At the r2SCAN meta-GGA level, Zr3NiIr2Ga2Al in Amm2 shows a shear modulus of elasticity of 67.0 GPa, an E of 177 GPa, a Poisson's ratio (μ) of 0.32, a density of 9.76 g/cm³, an inverse volume compressibility of 168 GPa and a universal anisotropy factor AU of 1.7.

At the r2SCAN meta-GGA level, Nb2VSn in P4_2/mmc shows a mean Bader atomic volume of niobium of 17.2 Å3, a mean Bader atomic volume of vanadium of 14.1 Å3 and a mean Bader atomic volume of tin of 22.8 Å3.